Computed values

We ran HSE06 hybrid DFT on the (110) surface of Co3Ga2 (P4/mmm) (4.0 Å film) and found that its calculated band gap is 0.0 eV.